First-principles data

Zn₃Cd₃S₂Se₂Te₂ [No. 6], 1 + 1 superlattice; DFT-PBE; mean Zn–neighbor distance (4 nearest neighbors) 2.531 Å; mean Cd–neighbor distance (4 nearest neighbors) 2.692 Å
Mg₃Zn₃SSe₅ [No. 8], 2 + 2 superlattice; DFT-r2SCAN; mean Zn–neighbor distance (4 nearest neighbors) 2.462 Å; mean Mg–neighbor distance (4 nearest neighbors) 2.524 Å